First-principles data

| compound | space group | case | method | remark | principal component of A(¹⁷O) with the smallest absolute value [MHz] | principal component of A(¹⁷O) with the second-largest magnitude [MHz] | oxygen-17 hyperfine interaction tensor eigenvalue farthest from zero [MHz] | core-polarisation term of the isotropic ¹⁷O HFCC [MHz] |
|---|---|---|---|---|---|---|---|---|
| m-hafnia | - | H_i–H_i center, charge -1, spin 1/2, about Ci symmetry, nucleus: O with 3 Hf at 2.04 to 2.10 Å and 2 H at 2.10 to 2.30 Å, 2.1 Å from the atom with the most spin, mean of 2 alike | HSE06 | this charge is never the stable one | -2.61 | -3.13 | -7.04 | 0.27 |
| tetragonal rutile tin dioxide | - | Ti_Sn center, charge +1, spin 1/2, about C2v symmetry, nucleus: O with 2 Sn at 2.20 Å and 1 Ti at 2.21 Å, with the most spin | HSE06 | - | 77.5 | 78.6 | -312 | 113 |
| MgO | Fm-3m | B on Mg's site, charge 0, spin 1/2, about C3v symmetry, nucleus: O with 1 B at 1.53 Å and 5 Mg at 2.09 to 2.38 Å, 1.53 Å from the atom with the most spin, mean of 3 alike | HSE06 | - | -55.9 | -56.3 | -74.1 | 2.78 |
| alpha-quartz silica | P3_221 | Ge_Si center, charge -1, spin 1/2, about C1 symmetry, nucleus: O with 2 Si at 1.61 Å, 3.43 Å from the atom with the most spin | HSE06 | a lower, rearranged state exists | -8.93 | -8.95 | -11.8 | 0.42 |
| anatase TiO2 | I41/amd | Cu on Ti's site, charge 0, spin 3/2, about C2v symmetry, nucleus: O with 3 Ti at 1.92 to 2.00 Å, 3.83 Å from the atom with the most spin, mean of 4 alike | HSE06 | a lower, rearranged state exists | -0.51 | -0.66 | -6.90 | 1.71 |
| monoclinic gallium(III) oxide | - | V_O center, charge +1, spin 1/2, on the O site with 3 Ga at a mean 1.91 Å, about Cs symmetry, nucleus: O with 3 Ga at 1.84 to 1.95 Å, 1.84 Å from the atom with the most spin, mean of 2 alike | HSE06 | this charge is never the stable one | -36.3 | -36.9 | -66.0 | 7.25 |
| ordered Hf0.5Zr0.5O2 | Pc | N_i center, polar orthorhombic phase, Hf and Zr in alternate (001) planes, charge -2, spin 1/2, about C1 symmetry, nucleus: O with 2 Zr at 2.03 to 2.61 Å and 2 Hf at 2.08 to 2.15 Å, 2.55 Å from the atom with the most spin | HSE06 | this charge is never the stable one | -7.42 | -7.63 | -19.6 | 2.97 |
| sinoite (disilicon dinitride oxide) | - | Al_Si center, charge +1, spin 1, about C1 symmetry, nucleus: O with 2 Si at 1.61 to 1.64 Å, 2.71 Å from the atom with the most spin | HSE06 | - | 1.09 | 1.15 | -7.73 | 2.33 |
| corundum (aluminum oxide) | - | C_Al–V_Al center, charge +1, spin 3/2, about C1 symmetry, nucleus: O with 4 Al at 1.85 to 2.07 Å, 2.44 Å from the atom with the most spin | HSE06 | a state with opposed spins is lower; the ground state is unsure | 0.60 | 0.83 | -23.3 | 6.72 |
| ZnO (zinc oxide) | - | Cu_Zn–V_O center, charge +2, spin 1/2, about Cs symmetry, nucleus: O with 1 Cu at 1.85 Å and 3 Zn at 1.97 to 2.02 Å, 1.85 Å from the atom with the most spin, mean of 2 alike | HSE06 | - | -1.43 | -1.74 | -39.3 | 9.97 |
| m-zirconium dioxide | - | V_O–V_O center, charge -1, spin 1/2, on the O site with 4 Zr at a mean 2.21 Å and the O site with 4 Zr at a mean 2.21 Å, about Ci symmetry, nucleus: O with 3 Zr at 2.06 to 2.12 Å, 2.06 Å from the atom with the most spin, mean of 2 alike | HSE06 | - | -0.78 | 3.33 | 3.65 | -0.40 |
| bixbyite indium(III) oxide | Ia-3 | Zn_In center, charge 0, spin 1/2, on the In site with 6 O at a mean 2.19 Å, about C2 symmetry, nucleus: O with 1 Zn at 2.10 Å and 3 In at 2.22 to 2.42 Å, with the most spin, mean of 2 alike | HSE06 | a lower, rearranged state exists | 18.0 | 18.8 | -192 | 61.5 |